Calculated properties

Ag4MgSr (space group F-43m, #216)
functional: r2SCAN
volume: 21.6 Å3/atom

Cu3Te2O6F2 (space group C2/m, #12)
functional: r²SCAN+U+rVV10
enthalpy of formation: -1.16 eV/atom

Al2Sr (space group Imma, #74)
functional: r2SCAN
rigidity modulus: 37.1 GPa
Young's modulus: 88.2 GPa
Poisson ratio: 0.19
volumetric mass density: 3.12 g/cm3
hydrostatic bulk modulus: 47.3 GPa
elastic anisotropy (universal index): 0.27
experimental value: density = 3.12 g/cm³ (orthorhombic)

AlIn3Mg6 (space group P-3m1, #164)
functional: r2SCAN
Re(ε) at 633 nm: -32
imaginary part of the dielectric constant at a wavelength of 633 nm: 14